Calculated properties

Crystal & Symmetry & Functional & Scattering efficiency of the strongest Raman line above 50 cm⁻¹ in HSE06 [10⁻⁹ per cm and steradian] & Scattering efficiency of all the Raman lines above 50 cm⁻¹, longitudinal ones aside, in HSE06 [10⁻⁹ per cm and steradian] & Share of the strongest Raman line in the spectrum's area, in HSE06 [%] & Highest vibration at Γ, without the longitudinal shift, in HSE06 [cm⁻¹] \\
\hline
orthorhombic InGa3N4 & Pmc21 & HSE06 hybrid DFT & 33.5 & 287.7 & 12 & 707 \\